Calculated properties

* hexagonal CdN₂ (P6/mmm): RPA@r2SCAN (remark: doubtful: it includes the strain energy of another functional's geometry) heat of formation 0.21 eV/atom
* orthorhombic Ga₃B₂As₄Sb (Imm2): DFT-r2SCAN (remark: without LO-TO splitting) top zone-centre optical mode 584 cm⁻¹